Computed values

monoclinic Li4 S1 Se4 Si2 Te1 (#8) | HSE06 | formation energy -0.9 eV/atom
orthorhombic Rh5 V3 (#38) | r2SCAN | formation energy -0.4 eV/atom
MnNi3TeSe3 (R3m) | MACE-MPA-0 (machine-learned potential) | formation energy -0.3 eV/atom
monoclinic Ge1 Ni5 (#12) | r²SCAN+rVV10 (remark: doubtful: it includes the strain energy of another functional's geometry) | formation energy -0.1 eV/atom